Calculations on the Be2SnGeP4 (213) surface (I-4) with DFT (r2SCAN) (remark: may be polar) yield a surface energy σ of 1.2 J/m2.

Calculations on the (032) surface of Be8Sn7GeAs12P4 (P1) with DFT (r2SCAN) (remark: may be polar) yield a surface energy σ of 0.9 J/m2.

With DFT (r2SCAN), we obtain for the ZrCuGe2 (101) surface (P4/nmm) a surface energy σ of 1.7 J/m2.

Calculations on the Ta2NbRh3 (100) surface (Pmma) with DFT (r2SCAN) yield a surface energy σ of 2.4 J/m2.

Calculations on the (10-11) surface of hcp Y (P63/mmc) with DFT (r2SCAN) yield a surface energy σ of 1.0 J/m2.

With DFT (r2SCAN), we obtain for the (105) surface of Tb5Zn4Tl (P4/mmm) a surface energy σ of 1.1 J/m2.

With DFT (r2SCAN), we obtain for the (301) surface of Pd8Si (I4/mmm) a surface energy σ of 1.4 J/m2.

With DFT (r2SCAN), we obtain for the ZrSi2O6 (100) surface (C2/c) a surface energy σ of 1.4 J/m2.

With DFT (r2SCAN), we obtain for the Ba2CuO2Br (10-17) surface (R-3m) a surface energy σ of 0.4 J/m2.

With r2SCAN+rVV10, we obtain for the (111) surface of LiTeBr4 (P-1) (remark: perhaps lowered by a distortion) a surface energy σ of 0.2 J/m2.

With DFT (r2SCAN), we obtain for the (100) surface of NaSrHfSbO6 (F-43m) (remark: may be polar) a surface energy σ of 1.4 J/m2.

With r2SCAN+rVV10, we obtain for the K2Th2Se5 (001) surface (Cmcm) a surface energy σ of 0.6 J/m2.